amorphous SiO₂ film surface with an areal OH density of 4.1/nm², reaction O-[C4H12NSi]* + Hf(OtBu)4 → O-Hf(OtBu)3* + [C4H12NSi]OtBu (Hf(OtBu)4 = tetrakis(tert-butoxo)hafnium) at a full inhibitor layer of bis(dimethylamino)dimethylsilane (bound by SiMe2(NMe2)2 + H* → SiC4H12N* + C2H7N; 2.1 per nm²), supercell area 1.45 nm², p_gas = 10 Pa by transition-state theory on HSE06-D3(BJ)//r2SCAN+rVV10 (remark: not checked against measurements; crowded by its periodic images; one patch of a glass that a learned potential made; the slab has a lower form; with estimated vibrations) → lg(r_net / s⁻¹) per site, competing pathways excluded, T = 150 °C -33.6, lg(r_net / s⁻¹) per site, competing pathways excluded, T = 250 °C -28.4, lg(r_net / s⁻¹) per site, competing pathways excluded, T = 350 °C -24.8